## Y5Ru4Zn (P4/mmm)
r²SCAN results
real permittivity ε′ at 633 nm: -1.6
imaginary part of the dielectric function at 633 nm: 14

## MoCo2Zn (Fm-3m)
r²SCAN results
real permittivity ε′ at 633 nm: 11
imaginary part of the dielectric function at 633 nm: 60